DFT results

## baddeleyite (zirconium(IV) oxide), complex of a Cl-for-O substitution and a Ca-for-Zr substitution (Cl_O–Ca_Zr), charge -2, spin 1/2, on the O site with 3 Zr at a mean 2.09 Å, about C1 symmetry, nucleus: Zr with 7 O at 2.07 to 2.29 Å, 3.11 Å from the atom with the most spin
PBEsol on HSE06 geometries results
remark: not checked against measurements
quadrupolar coupling constant of ⁹¹Zr: 11.3 MHz